DFT results

Task: estimate the PET-MAD-S 1.6 (machine-learned potential) result for monoclinic Ag₃AuCu₂Sn₂ (space group #6) (biaxial ε∥ = +3%, (010) plane).
Answer: mean atomic volume 17.9 A^3/atom

Q: What does GW (G0W0@PBE) give for tetragonal perovskite BaTiO₃ (biaxial ε∥ = +0.5%, (100) plane)?
A: The calculated bandgap is 3.37 eV.
In experiments on BaTiO3 (P4mm), the band gap is 3.3 eV (n-type).

Q: What does PET-OMAD-S (machine-learned potential) give for orthorhombic ordered Ba₀.₅Sr₀.₅HfO₃ (space group #25) (+3.6% strain applied along the [001] axis)?
A: The energy relative to the unstrained structure is 11.62 meV per atom and the applied uniaxial stress (σ > 0 for tension) is 7.266 GPa.

Task: estimate the PBEsol result for rhombohedral ordered Mg₀.₅Zn₀.₅O (space group #160).
Answer: polycrystalline shear modulus in the Voigt-Reuss-Hill approximation 42.77 GPa, isotropic Young's modulus in the Voigt–Reuss–Hill (VRH) scheme 115.9 GPa, C11 214.2 GPa, C12 104.5 GPa and C13 83.95 GPa

Q: What does r²SCAN give for tetragonal SrAl₂PbO₆ (space group #123)?
A: The density of states within about 0.2 eV of the Fermi energy is 0.507 states/eV per atom.

Task: estimate the PBEsol result for rhombohedral Ca₂N (space group #166) (pressurized to 3 GPa).
Answer: (ρλ)_ab 21.24 10⁻¹⁶ Ω m² and product of resistivity and electron mean free path along the c direction 189.9 10⁻¹⁶ Ω m²

Q: What does PBE give for a 2D form of ZrSn₃S₈ (-1.5% in-plane uniaxial strain perpendicular to the shortest lattice vector)?
A: The average electron effective mass is 0.36 m₀.

Task: estimate the PBE result for HfNbTi2O8 (space group Pmmm) (+2% biaxial strain in the (100) plane).
Answer: calculated bandgap 0.00 eV

Task: estimate the PBE result for GeSi2 (space group Cm) (at 6 GPa).
Answer: unit cell dimension a 14.30 angstrom, cell length b 3.837 angstrom, unit-cell parameter c 9.176 angstrom, mass per unit volume 3.536 g cm⁻³, average distance from each atom to its closest neighbor 2.339 angstrom and shortest Si nearest-neighbour distance 2.314 angstrom

Q: What does PBE give for tetragonal TiHfCN (space group #123)?
A: The formation energy from the elements is -1.32 eV/atom.

Q: What does r2SCAN+rVV10 give for trigonal ordered Hf₀.₂₅Zr₀.₇₅Se₂ (space group #164) (biaxial ε∥ = +1.5%, (0001) plane)?
A: The calculated bandgap is 0.65 eV.

Task: estimate the LDA result for monoclinic Li₄YVO₆ (space group #5).
Answer: calculated minimum vertical band gap 1.858 eV